Computed values

Sc4Pd4AgAu3 (Imm2) was studied in PBEsol, where its near-Fermi-level density of states (DOS, window half-width ≈ 0.4 eV) equals 0.533 states/eV per atom, its largest normal-mode wavenumber at the simulation cell's Brillouin-zone center equals 243.9 cm⁻¹ and its mixing enthalpy with respect to I4mm ScPdAg and I4mm ScPdAu equals -3.913 meV atom⁻¹.
Within optB86b-vdW+SOC, Pt4Pd6LiNi (I4/mmm, tetragonal) is found to have a near-Fermi-level density of states (DOS, window half-width ≈ 0.4 eV) of 1.321 states/eV per atom, a largest single-site spin moment (m_max) of 0.718 μB and a magnitude of the largest atomic orbital magnetic moment of 0.085 μB.
Within PBEsol, Nb2CrMo3 (R-3m, rhombohedral) is found to have a near-Fermi-level density of states (DOS, window half-width ≈ 0.4 eV) of 1.107 states/eV per atom, a G_VRH of 44.15 GPa, a Hill Young's modulus EH of 124.7 GPa, a largest normal-mode wavenumber at the simulation cell's Brillouin-zone center of 375.6 cm⁻¹, a mixing enthalpy with respect to Fd-3m NbCr2 and Fd-3m NbMo2 of 18.04 meV atom⁻¹ and a Poisson's ratio (Hill) of 0.412.
Within HSE06, Mg3Hf2TiZr3Pd3 (Cmm2, orthorhombic) is found to have a near-Fermi-level density of states (DOS, window half-width ≈ 0.4 eV) of 0.461 states/eV per atom and a mixing enthalpy with respect to P4mm MgHfZrPd and P4mm MgTiZrPd of 9.992 meV atom⁻¹.
Within r²SCAN+rVV10, CoNiCu4 (P4/mmm) is found to have a near-Fermi-level density of states (DOS, window half-width ≈ 0.4 eV) of 0.676 states/eV per atom, a spin polarization near the Fermi level of -21.52 % and a largest single-site spin moment (m_max) of 1.921 μB.
Hf3Co6Al2In (Immm, orthorhombic) was studied in vdW-DF, where its near-Fermi-level density of states (DOS, window half-width ≈ 0.4 eV) equals 0.539 states/eV per atom, its spin polarization near the Fermi level equals 34.98 % and its largest single-site spin moment (m_max) equals 0.582 μB.
CaEuSn4 (P2/m, monoclinic) was studied in PBEsol+SOC, where its near-Fermi-level density of states (DOS, window half-width ≈ 0.4 eV) equals 0.736 states/eV per atom, its largest single-site spin moment (m_max) equals 6.571 μB, its magnitude of the largest atomic orbital magnetic moment equals 0.214 μB and its mixing enthalpy with respect to P-3m1 CaSn2 and P-3m1 EuSn2 equals 4.712 meV atom⁻¹.
Within OFR2, TiMoGeC3 (P3m1) is found to have a near-Fermi-level density of states (DOS, window half-width ≈ 0.4 eV) of 0.182 states/eV per atom.
Within SOGGA, SbSO (I4/mmm) is found to have a near-Fermi-level density of states (DOS, window half-width ≈ 0.4 eV) of 0.117 states/eV per atom.
Within optB86b-vdW, HfZrTa2N2 (Imma, orthorhombic) is found to have a near-Fermi-level density of states (DOS, window half-width ≈ 0.4 eV) of 0.453 states/eV per atom.
SnGe4Pb7 (P3m1) was studied in LDA, where its near-Fermi-level density of states (DOS, window half-width ≈ 0.4 eV) equals 0.511 states/eV per atom.
Within GAM, Ta2MnFeRu4 (I4/mmm) is found to have a near-Fermi-level density of states (DOS, window half-width ≈ 0.4 eV) of 0.573 states/eV per atom, a spin polarization near the Fermi level of 28.69 % and a largest single-site spin moment (m_max) of 3.714 μB.